Calculated properties

| Formula | Case | Functional | Remark | Infrared intensity (per cell, field normal to the surface) [km/mol] |
|---|---|---|---|---|
| SiO2(101) (α-cristobalite, 4.9 single silanols/nm²) | band of the O-H stretch of hydrogen-bonded OH bonded to Si (one mode per cell) at the reacting site after the step Ta-O-H* + HfCl4 → Ta-O-HfCl3* + HCl (earlier: TaCl5 binds at O-H and loses Cl as HCl, then H2O replaces the grafted group's Cl with OH, releasing HCl (four times)), 1.6 nm² cell | r2SCAN+rVV10 | not checked against measurements; the product may have lower forms | 200 |
| Si (001) (2×1 phase, H-capped elsewhere) | band of the Si-C stretch of CH3 bonded to Si (one mode per cell) at the reacting site after the step SiH3CH3(g) → SiH3* + CH3* (at the two atoms of one dimer (bare Si and bare Si)), 2.4 nm² cell | PBEsol | not checked against measurements; the product may have lower forms | 3.3 |
| a-InGaZnO4 (6.9 OH/nm²) | band of the O-H stretch of weakly hydrogen-bonded OH bonded to Ga (one mode per cell) at the reacting site after the step O-ZrCl3* + H2O → O-ZrCl2(OH)* + HCl (earlier: ZrCl4 binds at O-H and loses Cl as HCl), 1.2 nm² cell | rev-vdW-DF2 | not checked against measurements; one small patch, and a learned potential made the glass; other bonds also changed, which the equation doesn't show; the product may have lower forms | 1.6 |